At the mBJ level, ScAgCr2O8 in I-4m2 (at 2.5 GPa) shows a computed smallest direct gap of 0.937 eV.

According to r2SCAN-L, cubic Co2Si (dicobalt silicide) in Fm-3m (remark: doubtful) has a spin polarisation near the Fermi level of -16.91 % and a largest spin moment on one atom of 0.160 μB.